First-principles data

At the r²SCAN+U level, ZrNiTeO6 (P-31c) shows a frequency of the highest phonon mode of 706 1/cm, a maximum longitudinal phonon frequency at the Gamma point of 706 1/cm, an arithmetic mean of the phonon frequencies of 378 1/cm, a Debye temperature from the mean lattice vibrational frequency of 724 K, a maximum phonon gap width Δω_max of 33 1/cm and a zero-point energy of 70.2 meV/atom.

At the HSE06 level, CsK(ClO4)2 (R-3m) shows a high-frequency dielectric constant of 2.15, an optical index n of 1.47, a birefringence Δn of 0.006, an optical reflectivity at photon energies below E_g of 0.036 and an electronic polarizability α_e of 13.6 Å³ per formula unit.

According to r²SCAN+U, VFeSbO6 (P42nm) has an rms displacement of O along c at 298 K of 0.063 Å and a r.m.s. amplitude of thermal vibration of O transverse to the c-axis at T = 298 K of 0.073 Å.

According to r2SCAN, Ba2LiB5O10 (P21/m) (600 K) has a lattice thermal conductivity κ_L of an individual 100 nm crystallite along the a axis of 1.9 W/(m K), a κ_L along b in a single 100 nm grain of 0.88 W/(m K) and a lattice contribution to the thermal conductivity along c within one grain of size 100 nm of 0.98 W/(m K).